Simulation summary

Experimentally, NbS2 (phase not stated) has a bulk modulus of 57 GPa.
Q: What does LDA give for 1T-NbS₂ in #164?
A: The bulk modulus is 63 GPa.

Q: What does PBE+D3(BJ) give for HfTe2 in P-3m1 (+2% biaxial strain in the (0001) plane, other dimensions held)?
A: The mean distance to the nearest neighbour is 2.888 Å, the shortest distance from Te to its first shell of neighbours is 2.888 Å and the longest distance from Te to its first shell of neighbours is 2.888 Å.

Task: estimate the PBEsol result for orthorhombic TiFeO₄ in #21 (under uniaxial strain of +0.75% in the [110] direction).
Answer: volume 10.8 Å³/atom

Q: What does MACE-MPA-0+D3(BJ) (machine-learned potential) give for rhombohedral B₂AsSb in #160 (under uniaxial strain of +2% in the [0001] direction, other dimensions fixed)?
A: The energy relative to the unstrained cell is 4.936 meV/atom and the uniaxial stress, positive in tension is 4.872 GPa.